Computed values

[RPBE ΔSCF on r2SCAN+rVV10 geometries] clean C54-TiSi2(001) slab, Si atom (bonded to 3 C and Cl) of intact adsorbed SiMe3Cl, adsorption density 0.64 nm⁻² (remark: its lab check passed, but had no case like this; the thin slab distorts; the surface is metastable, as it has a lower form; at best metastable, as a reacted form is lower): binding energy of the Si 2p3/2 photoemission line (zero at the Fermi level, calibrated using one measured line) = 102.00 eV, Si 2p3/2 BE shift from the substrate signal = 2.92 eV
[PBEsol ΔSCF on r2SCAN+rVV10 geometries] α-cristobalite SiO2(101) surface with 4.9 single silanol groups per nm², Si atom (in ClH2OSi; bonded to H, O and Cl, and to O of the surface) of the adsorbed product of the step O-SiHCl2* + H2O → O-SiHCl(OH)* + HCl (earlier: SiHCl3 binds at O-H and loses Cl as HCl), adsorption density 0.61 nm⁻² (remark: its lab check passed, but had no case like this; the product may have lower forms): Si 2p3/2 core-level binding energy (CLBE, from the surface's pre-adsorption vacuum level, aligned to one measured peak) = 108.31 eV, Si 2p3/2 BE shift from the substrate signal = -0.09 eV
[PBEsol ΔSCF on r2SCAN+rVV10 geometries] bare CoSi2(111), ending in a Si-Co-Si trilayer, surface Si atom (bonded to 3 Co and Si, and to C of the adsorbate; level with the adsorbate-free surface's top heavy atom; one of 2 alike) beside intact adsorbed C2H2, coverage 0.91 per nm² (remark: its lab check passed, but had no case like this): binding energy of the Si 2p3/2 photoemission line (zero at the Fermi level, calibrated using one measured line) = 99.21 eV, Si 2p3/2 BE shift from the substrate signal = -0.36 eV
[r2SCAN ΔSCF on r2SCAN+rVV10 geometries] clean NiSi(010) slab (Miller indices referred to the Pnma cell with b shortest), Si atom (in I2Si; bonded to 2 I, and to 2 Si of the surface) of reacted SiI4 (split into I2Si (on Ni and Si) and 2 × I (on Ni and Si)), adsorption density 0.89 nm⁻² (remark: its lab check passed, but had no case like this; the thin slab distorts; the surface is metastable, as it has a lower form; other products may be lower): binding energy of the Si 2p3/2 photoemission line (zero at the Fermi level, calibrated using one measured line) = 100.15 eV, Si 2p3/2 BE shift from the substrate signal = 0.58 eV, Si 2p3/2 core-level shift excluding final-state screening, relative to the same line of the substrate = 0.59 eV, Si 2p3/2 core-level shift from the substrate line (final-state part only) = -0.01 eV
[HSE06 ΔSCF on r2SCAN+rVV10 geometries] amorphous Si3N4 surface with 4.3 NH2 and 4.3 NH groups per nm², surface Si atom (bonded to 4 N; 3.6 Å below the adsorbate-free surface's top heavy atom) beside intact adsorbed BuNH2, adsorption density 0.86 nm⁻² (remark: its lab check passed, but had no case like this; one small patch, and a learned potential made the glass; the surface is metastable, as it has a lower form; a bond of the surface opens): Si 2p3/2 core-level binding energy (CLBE, from the surface's pre-adsorption vacuum level, aligned to one measured peak) = 105.44 eV, Si 2p3/2 BE shift from the substrate signal = 0.17 eV
[HSE06 ΔSCF on r2SCAN+rVV10 geometries] Si(100)-(2×1) with one OH and one H coadsorbed on each dimer in a non-alternating arrangement along the row, surface Si atom (bonded to O and Si, and to 2 O of the adsorbate; 0.3 Å below the adsorbate-free surface's top heavy atom) beside reacted H2O2 (split into 2 × OH (on Si)), adsorption density 0.85 nm⁻² (remark: other products may be lower): Si 2p3/2 core-level binding energy (CLBE, from the surface's pre-adsorption vacuum level, aligned to one measured peak) = 106.30 eV, Si 2p3/2 BE shift from the substrate signal = 2.62 eV
[RPBE ΔSCF on r2SCAN+rVV10 geometries] Mo(110) surface with a 1/2 ML (2×1) oxygen overlayer in threefold sites, Si atom (bonded to O and 3 C) of intact adsorbed SiMe3(OMe), adsorption density 0.89 nm⁻² (remark: its lab check passed, but had no case like this; at best metastable, as a reacted form is lower; the hole is probably overscreened in this small cell): binding energy of the Si 2p3/2 photoemission line (zero at the Fermi level, calibrated using one measured line) = 101.35 eV
[RPBE ΔSCF on r2SCAN+rVV10 geometries] Ir(111) with a quarter monolayer of O adsorbed at fcc hollows in a (2×2) pattern, Si atom (bonded to 3 N and H) of intact adsorbed SiH(NMe2)3, adsorption density 0.98 nm⁻² (remark: its lab check passed, but had no case like this; at best metastable, as a reacted form is lower): binding energy of the Si 2p3/2 photoemission line (zero at the Fermi level, calibrated using one measured line) = 100.94 eV